r²SCAN predicts that Al₅In₂P₃As₄ (R3m, No. 160) has a density of 3.856 g/cm³, a mean distance to the nearest neighbour of 2.446 Å, a lattice constant a of 4.035 Å, a lattice constant c of 69.39 Å and a mean distance from the As site to its 4 nearest neighbours of 2.492 Å.
HSE06 gives AgSrTeI (P4/nmm, No. 129) a density of 5.751 g/cm³, a mean distance to the nearest neighbour of 3.141 Å, a lattice constant a of 5.438 Å, a lattice constant c of 8.787 Å and a mean distance from the I site to its 8 nearest neighbours of 3.602 Å.
r²SCAN gives AlZn₄Ag₅ (P4/mmm, No. 123) a density of 8.805 g/cm³, a mean distance to the nearest neighbour of 2.723 Å, a lattice constant a of 3.094 Å, a lattice constant c of 16.31 Å and a mean distance from the Ag site to its 14 nearest neighbours of 2.909 Å.
HSE06 gives LiAlSnPbO6 (R3) a density of 6.837 g/cm³, a mean distance to the nearest neighbour of 1.951 Å, a lattice constant a of 5.174 Å, a lattice constant c of 14.33 Å and a mean distance from the Li site to its 6 nearest neighbours of 2.271 Å.
r²SCAN predicts that In₈CuAuNi₂ (P422, No. 89) has a density of 9.184 g/cm³, a mean distance to the nearest neighbour of 2.690 Å, a lattice constant a of 6.677 Å, a lattice constant c of 5.258 Å and a mean distance from the Au site to its 10 nearest neighbours of 2.878 Å.
HSE06 predicts that MgSnPbSe₃ (P2₁/m, No. 11) has a density of 5.404 g/cm³, a mean distance to the nearest neighbour of 2.674 Å, a lattice constant a of 8.985 Å, a lattice constant b of 4.210 Å, a lattice constant c of 9.561 Å and a β of the conventional cell of 93.81 °.
r²SCAN gives GaAlCa₂N₂ (I4̄m2, No. 119) a density of 3.549 g/cm³, a mean distance to the nearest neighbour of 2.027 Å, a lattice constant a of 7.110 Å and a lattice constant c of 15.17 Å.
HSE06 gives PbBiSe2F (P4/nmm) a density of 7.831 g/cm³, a mean distance to the nearest neighbour of 2.668 Å, a lattice constant a of 4.136 Å, a lattice constant c of 14.70 Å and a mean distance from the Pb site to its 4 nearest neighbours of 2.568 Å.
r²SCAN predicts that ordered Sn₀.₆Si₀.₄ (Imma, No. 74) has a density of 4.792 g/cm³, a mean distance to the nearest neighbour of 2.586 Å, a lattice constant a of 4.293 Å, a lattice constant b of 4.322 Å, a lattice constant c of 30.80 Å and a mean distance from the Sn site to its 4 nearest neighbours of 2.699 Å.
r²SCAN predicts that W2Ru5Ni (Amm2) has a density of 14.14 g/cm³, a mean distance to the nearest neighbour of 2.649 Å, a lattice constant a of 4.299 Å, a lattice constant b of 5.442 Å, a lattice constant c of 9.353 Å and a mean distance from the Ni site to its 12 nearest neighbours of 2.673 Å.
r²SCAN predicts that IrSr₂ (I4/mcm, No. 140) has a density of 6.729 g/cm³, a mean distance to the nearest neighbour of 3.157 Å, a lattice constant a of 7.417 Å, a lattice constant c of 6.594 Å and a shortest distance from Ir to another atom of 3.157 Å.
r²SCAN predicts that Zr₃W₂N₅ (P6̄m2, No. 187) has a density of 10.38 g/cm³, a mean distance to the nearest neighbour of 2.214 Å, a lattice constant a of 2.981 Å, a lattice constant c of 14.79 Å and a mean distance from the Zr site to its 6 nearest neighbours of 2.347 Å.
r²SCAN gives AgCuCo (I4mm, No. 107) (at 8 GPa) a density of 10.03 g/cm³, a mean distance to the nearest neighbour of 2.520 Å and a mean distance from the Ag site to its 14 nearest neighbours of 2.809 Å.
r²SCAN predicts that RuAgNaCl₆ (P312, No. 149) has a density of 3.383 g/cm³, a mean distance to the nearest neighbour of 2.433 Å, a lattice constant a of 6.557 Å, a lattice constant c of 5.861 Å and a mean distance from the Na site to its 6 nearest neighbours of 2.835 Å.
PBEsol predicts that LiYBaTe₃ (Cmcm, No. 63) has a density of 5.501 g/cm³, a mean distance to the nearest neighbour of 2.888 Å, a lattice constant a of 4.485 Å, a lattice constant b of 14.69 Å, a lattice constant c of 11.29 Å and a mean distance from the Li site to its 4 nearest neighbours of 2.718 Å.
r²SCAN predicts that RhNi₂Zr₅ (P4̄m2, No. 115) has a density of 7.775 g/cm³, a mean distance to the nearest neighbour of 2.652 Å, a lattice constant a of 5.296 Å, a lattice constant c of 5.150 Å and a mean distance from the Rh site to its 2 nearest neighbours of 2.575 Å.
r²SCAN gives RuSi₃O₈ (Immm, No. 71) a density of 5.085 g/cm³, a mean distance to the nearest neighbour of 1.790 Å, a lattice constant a of 5.603 Å, a lattice constant b of 5.976 Å, a lattice constant c of 6.112 Å and a mean distance from the Si site to its 6 nearest neighbours of 1.800 Å.
r²SCAN predicts that ZnMnSi (P4/nmm) (remark: not the ground state) has a density of 5.978 g/cm³, a mean distance to the nearest neighbour of 2.449 Å, a lattice constant a of 3.722 Å, a lattice constant c of 5.951 Å and a mean distance from the Zn site to its 9 nearest neighbours of 2.637 Å.
r²SCAN gives Zn₄Pt₄RhIr₃Hf₄ (P4̄3m, No. 215) a density of 16.01 g/cm³, a mean distance to the nearest neighbour of 2.733 Å, a lattice constant a of 6.321 Å and a mean distance from the Hf site to its 8 nearest neighbours of 2.737 Å.
PBEsol gives Cu₇Ru₂ (Immm, No. 71) a density of 9.993 g/cm³, a mean distance to the nearest neighbour of 2.485 Å, a lattice constant a of 2.622 Å, a lattice constant b of 3.580 Å, a lattice constant c of 22.91 Å and a mean distance from the Ru site to its 11 nearest neighbours of 2.592 Å.
r²SCAN gives CrRbTe₂ (C2/c, No. 15) a density of 4.253 g/cm³, a mean distance to the nearest neighbour of 2.919 Å, a lattice constant a of 7.942 Å, a lattice constant b of 12.83 Å, a lattice constant c of 6.644 Å and a β of the conventional cell of 115.0 °.
r²SCAN gives Sr2LaMn2O7 (I4mm) (spins alternating (100) planes) a density of 5.948 g/cm³ and a mean distance to the nearest neighbour of 2.085 Å.
r2SCAN+D3(BJ) gives C₉H₃Br₂NO₂S (C2/c, No. 15) a density of 2.372 g/cm³, a mean distance to the nearest neighbour of 1.340 Å, a lattice constant a of 18.45 Å, a lattice constant b of 5.920 Å, a lattice constant c of 19.08 Å and a β of the conventional cell of 110.3 °.
PBEsol gives Nb₂CrZrC₄ (C2/m, No. 12) a density of 7.200 g/cm³, a mean distance to the nearest neighbour of 2.173 Å, a lattice constant a of 10.33 Å, a lattice constant b of 3.154 Å, a lattice constant c of 5.415 Å and a β of the conventional cell of 99.61 °.